DFT results

Formula & Symmetry & Functional & Result \\
\hline
CaSeO₃ & P2₁/c & DFT (r2SCAN) & hole mass (along a) 2.2 m_e; hole mass (normal to the ab plane) 8.0 m_e; hole mass (along b) 12 m_e \\
C₁₂H₁₁Cl₂MnN₅O & Cc & r2SCAN+rVV10 & hole mass (along c) 6.4 m_e \\
KLaTiO4 & P4/nmm & DFT (r2SCAN) & hole mass (in the ab plane) 5.9 m_e; hole mass (along c) 29 m_e \\
CsKSiSe₂S & C2/m & r2SCAN+rVV10 & hole mass (along b) 3.1 m_e; hole mass (at 11° from the normal to the bc plane) 3.2 m_e; hole mass (at 11° from c) 5.6 m_e \\
C₁₂H₉F₃N₂Si & P1̄ & r2SCAN+rVV10 & hole mass (at 8° from [11−1]) 0.73 m_e; hole mass (at 8° from [1−10]) 4.8 m_e; hole mass (at 9° from [111]) 11 m_e \\
YScSi₂O₇ & C2 & DFT (r2SCAN) & hole mass (at 5° from [10−1]) 1.7 m_e; hole mass (across that direction) 4.2 m_e \\
Ba₂Sr₃Sb₄ & P2₁/c & r2SCAN+rVV10 & hole mass (at 19° from a) 0.57 m_e; hole mass (at 19° from the normal to the ab plane) 1.4 m_e; hole mass (along b) 1.9 m_e \\
CsNCl & P2₁/c & r2SCAN+rVV10 & hole mass (along b) 1.6 m_e; hole mass (along c) 1.6 m_e \\
K₂NpTe₃ & C2/m & r2SCAN+rVV10 & hole mass (at 7° from the normal to the bc plane) 4.3 m_e; hole mass (at 7° from c) 5.7 m_e; hole mass (along b) 6.7 m_e \\
LaCuTa₂O₇Br & P4/mmm & DFT (r2SCAN) & hole mass (in the ab plane) 0.54 m_e \\
KSO₃Cl & P3̄m1 & DFT (r2SCAN) & hole mass (in the ab plane) 9.9 m_e \\
FrBi₄F₁₃ & I4̄ & DFT (r2SCAN) & hole mass (in the ab plane) 9.6 m_e; hole mass (along c) 4.1 m_e \\